First-principles data

crystal	symmetry	case	method	remark	ω_max(Γ) [cm-1]
TaTiW6	Cmmm, no. 65	-	DFT (PBEsol)	without LO-TO splitting	307
chromium phosphide	Cmcm, no. 63	-	PET-OMat-S (machine-learned potential)	without LO-TO splitting	481
PbGe2S6	Fdd2, no. 43	-	r2SCAN meta-GGA	without LO-TO splitting	426
Mg2Y2LuIn	P-3m1	-1.5% biaxial strain in the (0001) plane	r2SCAN meta-GGA	without LO-TO splitting	240